| Crystal | System | Method | Remark | Result |
|---|---|---|---|---|
| cubic indium sesquioxide | Zn_In-H_i pair, on the In site with 6 O neighbours at a mean 2.19 Å, net spin 1 μB at charge +1 and 0 μB at charge 0, in a metastable form at charge +1 | r²SCAN | - | mass-weighted atomic displacement between the relaxed +1 and 0 charge states 1.20 amu^½ Å; maximum atomic displacement between charge states +1 and 0 0.08 Å |
| a regular Si-N bond near the interface of Si3N4 on the polar faces of Al0.25Ga0.75N | 1.1 Å into the amorphous Si3N4 from interface 2, the N face, (000-1), of Al0.25Ga0.75N against Si3N4, total charge 0, reaction: Si-N + H2O → Si-OH + H-N | RPBE + transition-state theory with a kT/h prefactor | one path at one site in one model; the bonds that change differ from those named; an end point may not be fully relaxed; may include a change elsewhere in the stack; more than one step, with one saddle converged; not checked against measurements | log10 of the forward rate constant (s⁻¹) from the ZPE-corrected barrier at 125 °C -12.2; log10 of the forward rate constant (s⁻¹) from the ZPE-corrected barrier at 400 °C -1.7 |
| wet chemical oxidation of the Ge-Si bond in SiGe (cluster model Ge(SiH3)(OH)F-SiH3) by aqueous H2O2 | 3 further explicit waters, etchant at 1 mol/L, multistep oxidation | r2SCAN-D4/SMD//B3LYP-D4 | this method missed its lab check; no saddle was found, so a constrained structure stands in for it | Gibbs free energy of the first transition state (Si-O bond formation and 2 H transfers) relative to the separated reactants at 25 °C 58.3 kJ mol⁻¹ |
| transfer of one oxygen atom from HCOOH* to the surface, leaving CHOH*, on Rh(111) initially covered with 1.9 Cp rings/nm² | 1.57 nm² cell | harmonic transition-state theory on optB88-vdW//rev-vdW-DF2 | the same calculation in rev-vdW-DF2 missed its lab check on clean surfaces' barriers; any barrier to entering the layer is left out | log₁₀ of the reaction probability per gas-surface collision at 300 °C, without blocking by the layer -6.0 |